{"formula": "free-standing (010) slab of polar orthorhombic (Pca21) ZrO2 with 6 cation layers", "case": "polarization along c, 2×1 supercell of 54 Å², unpassivated, 2 Al on Zr sites plus 1 V_O, dopants in the central layers", "xc": "PBEsol on r2SCAN+rVV10 geometries", "remark": "not checked against measurements; the doped film is only metastable; includes a rearrangement of a face", "solution energy (taking up corundum and giving off monoclinic ZrO2) [eV per Al]": 0.657, "magnitude of the change on doping in the vacuum-level step [eV]": 0.05}